Computed values

nickel disilicide (Fm-3m), self-supporting film (orientation (110), thickness 3.05 nm), 16 atomic layers thick, [1-10] transport at 300 K, states projected onto atom-centered spheres by r2SCAN meta-GGA => share of the ballistic conductance (layer 7 from the top, Ni/Si) 7.0 %, share of the ballistic conductance (layer 8 from the top, Ni/Si) 6.6 %
iridium (Fm-3m), free-standing [111] nanowire (d = 1.22 nm), 55-atom repeat unit, axial transport at 300 K, atomic-sphere projection by r2SCAN meta-GGA => share of the ballistic conductance (on the undercoordinated atoms) 74.0 %
nickel monoaluminide (Pm-3m), self-supporting film (orientation (111), thickness 1.07 nm), thickness 13 atomic layers, two Al-terminated surfaces, plus an ordered top-side N adlayer, areal density 7.1 at./nm², T = 300 K, I ∥ [10-1], resolved by atomic-sphere weights by r2SCAN meta-GGA => share of the ballistic conductance (layer 12 from the top, Ni) 10.8 %, share of the ballistic conductance (layer 13 from the top, Al) 2.0 %
NbP (I41md), free-standing 0.5 nm thick (100) film, 3 atomic layers, 300 K, current along [010], by projection on atomic spheres by r2SCAN meta-GGA (remark: magnetic here, unlike the bulk, perhaps spuriously; functionals differ widely on its moments) => share of the ballistic conductance (layer 1 from the top, Nb/P) 36.9 %, share of the ballistic conductance (layer 2 from the top, Nb/P) 26.3 %
silver (Fm-3m), free-standing [110] nanowire (d = 2.04 nm), 55-atom repeat unit, axial transport at 300 K, atomic-sphere projection by r2SCAN meta-GGA (remark: the k-mesh may miscount a channel) => share of the ballistic conductance (on the undercoordinated atoms) 41.0 %
cobalt disilicide (Fm-3m), self-supporting film (orientation (111), thickness 1.84 nm), conduction along [10-1] at 300 K, partitioned by atomic-sphere projection weights, slab of 18 atomic layers cleaved to leave Si 0.77 Å above the underlying Co plane on each face, ordered array of 8.2 N adatoms per nm² on the upper face by r2SCAN meta-GGA (remark: the adsorbed layer is unstable against desorbing as molecules) => share of the ballistic conductance (layer 18 from the top, Si) 3.4 %
nickel monosilicide (Pnma), free-standing [010] nanowire (d = 1.28 nm), periodic Ni18Si18 cell of 36 atoms, current parallel to the wire at 300 K, weighted by atomic-sphere projections by r2SCAN meta-GGA => share of the ballistic conductance (on the undercoordinated atoms) 67.0 %
dimolybdenum nitride (I41/amd), self-supporting film (orientation (101), thickness 0.75 nm), N = 12 atomic layers, both surfaces ending in Mo, truncated 0.94 Å above the next Mo/N plane, T = 300 K, J ∥ [010], atomic-sphere-projected weights by r2SCAN meta-GGA => share of the ballistic conductance (layer 1 from the top, Mo) 18.9 %, share of the ballistic conductance (layer 2 from the top, Mo) 7.7 %, share of the ballistic conductance (layer 3 from the top, N) 1.7 %, share of the ballistic conductance (layer 4 from the top, N) 1.0 %, share of the ballistic conductance (layer 5 from the top, Mo) 7.9 %, share of the ballistic conductance (layer 6 from the top, Mo) 12.9 %